Computed values

crystal & system & method & remark & result \\
\hline
a-InGaO (In:Ga = 1:2) & Ga atom (bonded to 4 O and 1 H; to 5 O without the defect; 2.00 Å from the defect) at an O vacancy holding one H (charge -1; as H on metal; the missing O was bonded to 3 Ga; nearest metals Ga at 1.6 Å, Ga at 2.1 Å, Ga at 2.9 Å, In at 3.1 Å and In at 3.4 Å) & LAK on r2SCAN geometries & such values missed their lab check; a learned potential made the glass; metals trap two of the electrons, and in HSE06 such forms are almost never as stable as charge +1; includes a lasting rearrangement of the glass & quadrupole coupling C_Q of ⁷¹Ga -14.2 MHz \\
Ga2O3 (amorphous) & Ga atom (bonded to 5 O; 3.98 Å from the defect) at interstitial H (charge -1; as H on metal; nearest metals Ga at 1.5 Å, Ga at 2.6 Å, Ga at 2.6 Å, Ga at 2.7 Å and Ga at 3.4 Å) & r2SCAN meta-GGA & such values missed their lab check; a learned potential made the glass; usually not the lowest form at this charge & quadrupole coupling C_Q of ⁷¹Ga -19.2 MHz; field-gradient asymmetry η 0.49 \\
amorphous In-Ga-Zn oxide (In:Ga:Zn = 1:3:6) & Ga atom (bonded to 4 O; 2.89 Å from the defect) at interstitial H (charge +1; as a hydroxyl; nearest metals Ga at 2.2 Å, Zn at 2.3 Å, Zn at 2.3 Å, Zn at 2.7 Å and Zn at 2.8 Å) & r2SCAN meta-GGA & such values missed their lab check; a learned potential made the glass; includes a lasting rearrangement of the glass & quadrupole coupling C_Q of ⁷¹Ga -25.1 MHz; field-gradient asymmetry η 0.85 \\
a-GaZnO (Ga:Zn = 1:1) & Ga atom (bonded to 4 O; 3.01 Å from the defect) at interstitial H (charge -1; as a hydroxyl; nearest metals Zn at 2.4 Å, Ga at 2.5 Å, Ga at 2.6 Å, Zn at 2.7 Å and Ga at 3.0 Å) & HSE06 on r2SCAN geometries & such values missed their lab check; a learned potential made the glass; metals trap two of the electrons; includes a lasting rearrangement of the glass & quadrupole coupling C_Q of ⁷¹Ga -21.7 MHz \\
amorphous In-Ga-Zn oxide (In:Ga:Zn = 1:4:1) & Ga atom (bonded to 4 O; 3.47 Å from the defect) at interstitial H (charge +1; as a hydroxyl; nearest metals Ga at 2.4 Å, Zn at 2.5 Å, In at 2.6 Å, In at 2.8 Å and Zn at 3.4 Å) & r2SCAN meta-GGA & such values missed their lab check; a learned potential made the glass & quadrupole coupling C_Q of ⁷¹Ga 18.6 MHz; field-gradient asymmetry η 0.76 \\
a-GaZnO (Ga:Zn = 5:1) & Ga atom (bonded to 4 O at 1.85 to 1.90 Å), no defects, quench #3 & r2SCAN meta-GGA & such values missed their lab check; a learned potential made the glass & quadrupole coupling C_Q of ⁷¹Ga 19.5 MHz; field-gradient asymmetry η 0.89 \\
a-GaZnO (Ga:Zn = 2:1) & Ga atom (bonded to 4 O; 3.91 Å from the defect) at interstitial H (charge -1; as a hydroxyl; nearest metals Ga at 2.5 Å, Ga at 2.7 Å, Ga at 3.1 Å, Ga at 3.3 Å and Ga at 3.3 Å) & LAK on r2SCAN geometries & such values missed their lab check; a learned potential made the glass; metals trap two of the electrons; includes a lasting rearrangement of the glass & quadrupole coupling C_Q of ⁷¹Ga -13.6 MHz \\
a-InGaO (In:Ga = 1:5) & Ga atom (bonded to 4 O at 1.87 to 1.99 Å), no defects, quench #3 & r2SCAN meta-GGA & such values missed their lab check; a learned potential made the glass & quadrupole coupling C_Q of ⁷¹Ga 30.3 MHz; field-gradient asymmetry η 0.62 \\
amorphous mixed oxide of indium, gallium and zinc in the atomic proportions 3:2:1 & Ga atom (bonded to 4 O at 1.82 to 1.90 Å), no defects, quench #3 & HSE06 on r2SCAN geometries & such values missed their lab check; a learned potential made the glass & quadrupole coupling C_Q of ⁷¹Ga -21.4 MHz \\
amorphous mixed oxide of indium, gallium and zinc in the atomic proportions 2:3:1 & Ga atom (bonded to 4 O at 1.81 to 1.89 Å) (the highest in coupling of 3 such), no defects, quench #4 & HSE06 on r2SCAN geometries & such values missed their lab check; a learned potential made the glass & quadrupole coupling C_Q of ⁷¹Ga -13.7 MHz \\